Computed values

| Formula | Case | Functional | Remark | Quadrupole coupling C_Q of ⁶⁷Zn [MHz] |
|---|---|---|---|---|
| underdense amorphous InGaZnO<sub>4</sub> of density 5.24 g/cm³ | Zn atom (bonded to 4 O; 2.14 Å from the defect) at an O vacancy (charge +2; the missing O was bonded to 1 In, 1 Ga and 1 Zn; nearest metals In at 1.8 Å, Zn at 2.1 Å, Ga at 2.5 Å, Zn at 2.8 Å and Zn at 3.1 Å) | HSE06 on r2SCAN geometries | such values missed their lab check; a learned potential made the glass; includes a lasting rearrangement of the glass | 37.0 |